Calculated properties

[DFT-PBE] zinc-blende InSb(110) slab, 11.7 Å film: IP = 4.53 eV [experimental value: ionisation energy 4.77 eV (single crystal, (110) face, photoelectric threshold)]